First-principles data

According to HSE06, a Ce_Si center in GeSi3 in P-4m2, #115 (an ordered alloy, on the 2g site with 2 Si + 2 Ge neighbours at a mean 2.38 Å) (remark: a charge may not be stable; unreliable, as a larger cell changes the relaxation energy greatly; this method missed its lab check on levels) has a reorganization energy for electron capture by the q = +1 defect of 0.19 eV and an avg. phonon energy (e⁻ capture at q = +1) of 18 meV.

According to transition-state theory on ωB97M-V//r2SCAN+rVV10, the reaction PH3(g) → PH2* + H* (dissociative adsorption; PH2 goes to the Ga atom and H to the Bi atom) at two bonded surface atoms (bare Ga and bare Bi) on clean (110) surface of GaAs (1.35 nm² cell) (remark: r2SCAN+rVV10 missed its lab check on barriers; a higher saddle may lie on the way) has a log10 of the number of barrier crossings per second per free site from the gas at 1 Torr, 400 °C of -5.5, a log10 of the number of barrier crossings per second per free site from the gas at 1 Torr, 550 °C of -3.9, a log10 of the number of barrier crossings per second per free site from the gas at 1 Torr, 700 °C of -2.8, a log10 k (s⁻¹) for barrier crossing from the adsorbed state, 400 °C of -0.2, a log10 k (s⁻¹) for barrier crossing from the adsorbed state, 550 °C of 2.2 and a log10 k (s⁻¹) for barrier crossing from the adsorbed state, 700 °C of 3.9.

At the r2SCAN level, polar orthorhombic (Pca21) Hf0.5Zr0.5O2 with Eu on 12.5% of the cation sites and compensating vacancies on 3.12% of the O sites (stress-free, one quasi-random Hf14Zr14Eu4O62 cell, single domain, axis 1 the long one and 3 along the polarization as counted from fluorite) (remark: not checked against measurements) shows a stiffness tensor element c11 of 312 GPa, a stiffness tensor element c22 of 368 GPa, a stiffness tensor element c33 of 372 GPa, a stiffness tensor element c23 of 129 GPa, a stiffness tensor element c13 of 107 GPa and a stiffness tensor element c12 of 135 GPa.

At the r2SCAN level, Ti migration by the interstitial mechanism in NbB2 in P6/mmm (remark: not checked against measurements; the ideal crystal is unstable in this method) shows a migration barrier within the (001) plane of 1.15 eV, an activation energy for migration in three dimensions of 1.47 eV, a formation energy of the highest transition state for Ti migration, referenced to bulk Ti of 10.46 eV, an energy of the true interstitial relative to the lowest-energy configuration, in which it occupies a host site of 0.57 eV and a migration barrier for purely interstitial diffusion, without occupying a host lattice site of 0.62 eV.

According to r2SCAN, a Zr_Al center in α-Al2O3 in R-3c, #167 (neutral, 1 unpaired electron) has a Zr off-centering distance d_off of 0.18 Å.

According to r2SCAN, an O atom (bonded to 2 In and 2 Zn; 3.08 Å from the defect) at an O vacancy with one H 3.4 Å away (charge -1; as H on metal; the missing O was bonded to 2 Ga and 2 Zn; the metals nearest to the vacant site are Zn at 1.3 Å, Zn at 1.6 Å, Ga at 2.3 Å, In at 2.8 Å and Ga at 3.2 Å) in a-InGaZnO4 obtained at a quenching rate of 3 K ps⁻¹ (remark: not checked against measurements; a learned potential made the glass; it may ionize in a larger cell; metals trap two of the electrons, and in HSE06 such forms are almost never as stable as charge +1; without the cell's charged background, about 0.2 eV higher per unit of positive charge; with the core hole its sign may differ) has an initial-state chemical shift of the O 1s binding energy from its mean in the defect-free film of 0.04 eV and a defect-induced initial-state shift in the O 1s binding energy of the same atom of -0.26 eV.

At the r2SCAN level, S on the Ru site at the coincidence interface between RuAl(110) and O-terminated α-quartz SiO2(0001) (one solute atom per 1.26 nm², matched at 10:6 surface cells, rotated by 0°, SiO2 strained by 1.1% and -1%) (remark: this method missed its lab check; an idealized interface, with no sites tried inside the SiO2; the partner has distorted; may not be fully relaxed; the host has moments that may be an artifact; the interface was relaxed in a higher electronic state; the conductor would break within itself first; the fracture surfaces are metastable; the bare oxygen-rich face may have a lower form) shows a Δ(2γ_int) per solute atom in the Rice-Wang model, solute on the RuAl fracture surface (negative = embrittling) of 0.29 eV and a solute effect on work of separation, ΔW_sep per unit area, solute on the RuAl cleavage surface of 0.04 J m⁻².

At the r2SCAN level, a Ga atom (neighbours O at 1.86, 1.88, 1.89, 1.94 and 2.14 Å; nearest metal Zn at 2.94 Å; 4.63 Å from the defect) at an O vacancy holding one H (charge 0; as H on metal; the missing O was bonded to 3 Ga; nearest metals Ga at 1.7 Å, Ga at 1.9 Å, Ga at 2.3 Å, Zn at 3.4 Å and Zn at 3.7 Å) in amorphous gallium zinc oxide with an atomic Ga:Zn ratio of 1:2 (remark: a learned potential made the glass; it may ionize in a larger cell; this form is never the stable one in HSE06) shows a spin-up minus spin-down s-electron count in the atomic PAW sphere of 0.008 electrons, a n_p↑ − n_p↓ within the atomic PAW sphere of 0.005 electrons and a d component of the site-projected spin magnetisation (PAW sphere) of 0.001 electrons.